reaction Mo(PF3)6* → Mo(PF3)5* + PF3* on Si-terminated tetragonal MoSi2(112) precovered with 15.7 Si per nm², 1.65 nm² cell by rev-vdW-DF2 (remark: this method missed its lab check on clean surfaces' barriers; the surface itself rearranges; the layer rearranges into a lower form than its reference; the search may have missed a lower arrangement of the layer; the layer is metastable; the clean surface's cell may differ in width) -> change in apparent activation energy relative to the clean surface, both measured from the gas phase -0.86 eV
amorphous multicomponent oxide with In, Ga and Zn cations in a mole ratio of 1:1:4, O atom (neighbours Zn at 1.88 Å (which has 4 O), In at 2.06 Å (3 O), In at 2.14 Å (5 O); 2.91 Å from the defect) at an O vacancy holding one H (charge 0; as H on metal; the missing O was bonded to 2 In and 2 Zn; nearest metals In at 1.9 Å, In at 2.2 Å, Zn at 2.3 Å, Zn at 2.5 Å and In at 3.5 Å) by LAK on r2SCAN geometries (remark: a learned potential made the glass; it may ionize in a larger cell; this form is never the stable one in HSE06) -> N<sub>s</sub>↑ − N<sub>s</sub>↓ in the atom's PAW sphere 0.007 electrons, n<sub>p</sub>↑ − n<sub>p</sub>↓ within the atomic PAW sphere 0.065 electrons
nickel monoaluminide [Pm-3m, No. 221], freestanding 3.04-nm-thick (110)-oriented thin film, 15 atomic layers, with 8.6 O atoms/nm² adsorbed in an ordered layer on the top face, 300 K, current along [1-10] by RPBE on rescaled r2SCAN geometries (remark: not checked against measurements) -> width-normalized ballistic conductance 24.4 G₀/nm, ballistic conductance per unit area 0.611 ×10¹⁵ S/m², ballistic G/A as a fraction of the bulk value 0.613, conductivity relative to bulk at the same constant relaxation time 0.470, ballistic conductance normalised by that of the bare film for the same transport direction 0.691
Σ9 (111)/(-1-15)[1-10] asymmetric tilt grain boundary in diamond-cubic Ge by r2SCAN (remark: not checked against measurements) -> γ<sub>GB</sub> 0.597 J/m^2, BFV (boundary free volume per unit area) 0.16 Å
the reaction SiIN(CH3)2* → SiN(CH3)2* + I* on Si/Ti-terminated C54-TiSi2(131) (axes a < b < c) by optB88-vdW//rev-vdW-DF2 (remark: not checked against measurements; a bond is so stretched that an adsorbate may be little more than its pieces) -> reaction energy with each species adsorbed separately -0.42 eV
substitutional chlorine impurity (Cl_O) in amorphous Ga<sub>2</sub>O<sub>3</sub>, at an O site originally bonded to Ga at 1.83 Å, Ga at 1.91 Å, Ga at 1.92 Å, Fermi level at the conduction band minimum, against ½Cl2 and ½O2 by r2SCAN (remark: a learned potential made the glass; not checked against measurements; one site in one model; the ion has left its site, so it's more like an interstitial near a neutral vacancy) -> E<sub>form</sub>, charge state -1 3.50 eV
HCOOH on F-terminated monoclinic HfO<sub>2</sub>(-111), 18.3 F per nm², coverage 0.76 per nm², intact by HSE06-D3//r2SCAN+rVV10 (remark: not checked against measurements; the surface is metastable, as it has a lower form; a bond of the surface opens) -> binding energy to the surface (negative if bound) -1.26 eV
CuAl [C2/m, No. 12], W-for-Cu substitution, the 2a Cu site, cell with β = 125° by r2SCAN + defect scattering theory (remark: not checked against measurements) -> average residual resistivity per at.% over crystal directions, dilute limit 33.9 μΩ cm per at.%, dilute-limit defect resistivity per at.% for current along a 42.9 μΩ cm per at.%, dρ_0,b/dc (c → 0) 26.9 μΩ cm per at.%, c-axis residual resistivity per atomic percent in the dilute limit 31.1 μΩ cm per at.%
wurtzite GaN with Ca on 16.7% of the cation sites and Hf on 16.7% of the cation sites, stress-free, one quasi-random Ga32Ca8Hf8N48 cell, single domain by HSE06 (remark: not checked against measurements) -> piezoelectric stress coefficient e<sub>33</sub> 1.28 C/m², piezoelectric stress coefficient e<sub>31</sub> -0.59 C/m², piezoelectric stress coefficient e<sub>15</sub> -0.27 C/m², e<sub>31</sub>,f -1.21 C/m²
amorphous multicomponent oxide with In, Ga and Zn cations in a mole ratio of 3:1:2, O atom (bonded to 1 In, 1 Ga and 2 Zn; 3.76 Å from the defect) at interstitial H (charge -1; as a hydroxyl; nearest metals Zn at 2.3 Å, Zn at 2.5 Å, In at 2.8 Å, In at 2.8 Å and Zn at 2.9 Å) by HSE06 on r2SCAN geometries (remark: such values missed their lab check; a learned potential made the glass; it may ionize in a larger cell; metals trap two of the electrons, and in HSE06 such forms are almost never as stable as charge +1) -> ¹⁷O quadrupole coupling C_Q (eQV_zz/h) -3.32 MHz
Na_In in free-standing monolayer InSe by HSE06 (remark: the same atoms are lower as another defect; a charge is only barely stable; such values missed their lab check) -> transition level ε(2+/0) measured from the VBM 0.05 eV, transition level ε(2+/0) measured down from the CBM 2.22 eV, ε(+2/0) − E<sub>vac</sub> -6.39 eV
hexagonal lanthanum sesquioxide, Al-for-La substitution, charge +1, spin 1/2, about Cs symmetry, nucleus: La with 7 O at 2.35 to 2.77 Å, 4.98 Å from the atom with the most spin, mean of 2 alike by HSE06 (remark: the isotropic part lacks core polarization) -> A<sub>iso</sub>(¹³⁹La) 1.81 MHz, lanthanum-139 axial hyperfine parameter b (with A∥ = a + 2b) 0.59 MHz
a-In-Ga-O (cation ratio In:Ga = 1:5), O atom (bonded to 1 In and 2 Ga; 3.10 Å from the defect) at an O vacancy holding one H (charge -1; as H on metal; the missing O was bonded to 1 In and 2 Ga; nearest metals Ga at 1.9 Å, In at 2.0 Å, Ga at 2.4 Å, Ga at 3.4 Å and Ga at 3.6 Å) by LAK on r2SCAN geometries (remark: such values missed their lab check; a learned potential made the glass; metals trap two of the electrons, and in HSE06 such forms are almost never as stable as charge +1) -> ¹⁷O quadrupole coupling C_Q (eQV_zz/h) 4.52 MHz
AlCpCl adsorbed on Al/Ir-terminated IrAl(110) by optB88-vdW//rev-vdW-DF2 (remark: the same calculation in rev-vdW-DF2 missed its lab check) -> ΔE<sub>form</sub> (ref. Al(s), CH<sub>4</sub>(g), HCl(g), H<sub>2</sub>(g)) 1.63 eV
cassiterite (tin(IV) oxide), As-for-O substitution, in the growth that favours it most, with chemical potentials relative to the elements of -0.01 eV for As and -2.73 eV for O by r2SCAN with HSE06 band edges (remark: a lower state may be missing; not checked against measurements) -> formation energy in the +1 charge state with the Fermi level at the valence band maximum 2.08 eV, formation energy in the 0 charge state with the Fermi level at the valence band maximum 4.72 eV
a-InGaZnO<sub>4</sub> cooled at a rate of 270 × 10¹² K/s, O atom (bonded to 1 In, 2 Ga and 2 Zn; 3.69 Å from the defect) at an O vacancy (charge +2; the missing O was bonded to 1 In and 2 Zn; nearest metals Zn at 1.9 Å, Zn at 2.3 Å, In at 2.4 Å, Zn at 3.3 Å and In at 3.3 Å) by r2SCAN (remark: such values missed their lab check; a learned potential made the glass) -> ¹⁷O quadrupole coupling C_Q (eQV_zz/h) 2.93 MHz, EFG tensor asymmetry 0.66
cubic diamond (carbon), substitutional Ir by G₀W₀@r2SCAN + r2SCAN relaxation energies (remark: spin-orbit coupling matters here, and is left out; less sure for a partly filled d or f shell; the host's gap may be too narrow; not converged with the cell's size; not checked against measurements) -> transition level ε(+/0) measured from the VBM 3.45 eV, transition level ε(0/−) measured from the VBM 4.68 eV
gaseous Zr(NH2)2, name: diamidozirconium by ωB97M-V//ωB97X-D3(BJ) (remark: not checked against measurements) -> negative-ion vertical detachment energy 0.59 eV
a-In-Zn-O (cation ratio In:Zn = 1:1), Zn atom (bonded to 4 O; 3.04 Å from the defect) at interstitial H (charge -1; as a hydroxyl; nearest metals Zn at 2.0 Å, In at 2.4 Å, In at 2.7 Å, In at 2.7 Å and In at 3.0 Å) by r2SCAN (remark: not checked against measurements; a learned potential made the glass; metals trap two of the electrons, and in HSE06 such forms are almost never as stable as charge +1; without the cell's charged background, about 0.2 eV higher per unit of positive charge; with the core hole its sign may differ) -> initial-state ΔBE(Zn 1s) vs. the Zn mean in the defect-free film 0.12 eV, initial-state Zn 1s core-level binding energy shift relative to the same atom in the defect-free structure -0.08 eV
tetragonal (P42/nmc) HfO2 with Lu on 3.12% of the cation sites and Ta on 3.12% of the cation sites, stress-free, one quasi-random Hf30LuTaO64 cell by r2SCAN (remark: not checked against measurements; the tetragonal cell has distorted in this method) -> smallest of the three pseudocubic lattice parameters 5.069 Å, intermediate pseudocubic lattice parameter 5.088 Å, long-axis lattice parameter of the pseudocubic cell 5.202 Å
phosphosilicate glass with one P to eight Si (modelled as Si32P4O74), one Kr atom, at one cell's bottleneck, in a ring of 9 Si and 9 O atoms, centred 1.37 Å from the nearest atom of the undisturbed glass, closest contact Kr to O 2.73 Å by r2SCAN+rVV10 (remark: not checked against measurements; the glass is a bond-switching model) -> overall permeation barrier along the optimal minimum-energy path (MEP) through the glass, referenced to the isolated gas species 1.50 eV, diffusion barrier (highest point on the lowest-barrier path through the glass, relative to the lowest-energy site) 1.82 eV, permeation-barrier zero-point correction ΔE<sub>ZPE</sub> 0.02 eV
the aqueous equilibrium [Fe(OH)(H2O)5]²⁺ ⇌ [Fe(OH)2(H2O)4]⁺ + H⁺ by PBE0-D3(BJ)/SMD//B3LYP-D4 with 12 explicit outer waters (remark: the same calculation in ωB97M-V/SMD missed its lab check; the method's mean absolute error on like measurements is 2.2 log units) -> −log K<sub>a</sub> at 25 °C 2.9
the gas-phase reaction AlHBr2 → AlBr2 + H by ωB97M-V//PBE0-D3(BJ) (remark: not checked against measurements) -> ΔH<sub>rxn</sub> at 298 K 348.7 kJ/mol
oxidation of the Ge–Sn bond in the GeSn cluster model GeF<sub>3</sub>-SnH<sub>3</sub> by H<sub>2</sub>O<sub>2</sub> in aqueous solution, 3 further explicit waters, etchant at 1 mol/L, multistep oxidation by B3LYP-D4/C-PCM (remark: this method missed its lab check) -> Gibbs free energy increase at 25 °C between the two points that define the ωB97M-V barrier 69.4 kJ/mol